Computed values

At the r2SCAN level, the (20-1) face of AlGa<sub>2</sub>AsSe<sub>3</sub> (Cm) shows a surface formation energy of 0.5 J m⁻².

At the r2SCAN level, the (21-30) surface of Ti4Rh3 (R-3) shows a surface formation energy of 2.0 J m⁻².

At the r2SCAN level, the (10-12) face of Hf<sub>6</sub>CN<sub>2</sub> (P-31m) shows a surface formation energy of 2.1 J m⁻².

According to r2SCAN, the (10-14) face of NiLa<sub>2</sub>P<sub>2</sub> (P6<sub>3</sub>/mmc) (no spin) has a surface formation energy of 1.0 J m⁻².

At the r2SCAN level, the (11-2) face of SnPN<sub>3</sub> (P2<sub>1</sub>) (remark: perhaps lowered by a distortion) shows a surface formation energy of 1.2 J m⁻².

According to r2SCAN, the (113) face of Mo<sub>3</sub>V<sub>2</sub>TiB<sub>4</sub> (Amm2) has a surface formation energy of 3.4 J m⁻².

At the r2SCAN level, the (13-3) surface of CuSi2P3 (Cc) shows a surface formation energy of 1.0 J m⁻².

At the r2SCAN level, the (120) face of Zn<sub>5</sub>Au<sub>5</sub>Sr<sub>2</sub> (Pmmm) shows a surface formation energy of 0.8 J m⁻².

At the r2SCAN level, the (001) face of ScYSrTe<sub>4</sub> (P2/m) shows a surface formation energy of 0.4 J m⁻².

At the r2SCAN level, the (001) face of FeNdGe<sub>2</sub> (P2<sub>1</sub>/m) shows a surface formation energy of 1.1 J m⁻².

According to PBEsol, the (001) face of TiScO (P4/nmm) has a surface formation energy of 1.1 J m⁻².

At the r2SCAN level, the (110) face of distorted infinite-layer FeCaO<sub>2</sub> shows a surface formation energy of 1.0 J m⁻².

According to r2SCAN, the (121) face of AlInZnS<sub>4</sub> (I-4) (remark: may be polar) has a surface formation energy of 0.7 J m⁻².

According to r2SCAN, the (21-30) face of 2H-ScCuO<sub>2</sub> has a surface formation energy of 1.1 J m⁻².

According to r2SCAN, the (010) face of ordered Zr<sub>0.25</sub>Ti<sub>0.75</sub>N (Cmmm) has a surface formation energy of 1.5 J m⁻².

According to r2SCAN+rVV10, the (10-11) surface of Al2(CN2)3 (R-3c) has a surface formation energy of 0.8 J m⁻².

At the r2SCAN level, the (103) face of AlNaSi<sub>2</sub>N<sub>4</sub> (I-4) (remark: may be polar) shows a surface formation energy of 2.0 J m⁻².

At the LDA level, the (310) face of InSb<sub>2</sub>Te (P4/mmm) shows a surface formation energy of 0.5 J m⁻².

At the r2SCAN level, the (221) face of CdCuCsS<sub>2</sub> (Cmme) shows a surface formation energy of 0.3 J m⁻².

According to r2SCAN+rVV10, the (01-1) face of Te<sub>2</sub>Se<sub>3</sub>Br (P-1) has a surface formation energy of 0.1 J m⁻².

At the r2SCAN level, the (011) face of MgBiO<sub>3</sub> (P2<sub>1</sub>/c) (remark: perhaps lowered by a distortion) shows a surface formation energy of 0.7 J m⁻².

At the r2SCAN+rVV10 level, the (211) face of c-ZrO<sub>2</sub> shows a surface formation energy of 1.7 J m⁻². When ZrO2 (phase not stated) is measured, the mean surface energy is 0.6 J/m².

At the r2SCAN+rVV10 level, the (31-1) surface of Ge2AsTe6 (C2/c) shows a surface formation energy of 0.3 J m⁻².

According to r2SCAN, the (110) face of Bi<sub>2</sub>O<sub>5</sub>B (Cmc2<sub>1</sub>) has a surface formation energy of 0.3 J m⁻².

According to r2SCAN+rVV10, the (023) surface of PbIn2Te2Se2 (Cccm) has a surface formation energy of 0.3 J m⁻².

According to r2SCAN+rVV10, the (010) face of Sn<sub>2</sub>AgAs<sub>3</sub> (Cc) has a surface formation energy of 0.7 J m⁻².

At the r2SCAN level, the (10-12) face of ordered YMg<sub>0.5</sub>Zn<sub>1.5</sub> (P-3m1) shows a surface formation energy of 1.2 J m⁻².

At the r2SCAN level, the (100) face of In<sub>4</sub>PdCa (Cmcm) shows a surface formation energy of 0.8 J m⁻².

According to r2SCAN, the (11-20) face of PdSr<sub>4</sub>O<sub>6</sub> (R-3c) has a surface formation energy of 0.9 J m⁻².

According to PBEsol, the (02-21) face of Co<sub>8</sub>NbHf<sub>2</sub>Sc (R3m) (no spin) has a surface formation energy of 2.8 J m⁻².

According to r2SCAN+rVV10, the (100) face of defect chalcopyrite Al<sub>2</sub>CdSe<sub>4</sub> has a surface formation energy of 0.7 J m⁻².

At the r2SCAN level, the (101) face of Si<sub>3</sub>C (P-4m2) shows a surface formation energy of 0.8 J m⁻².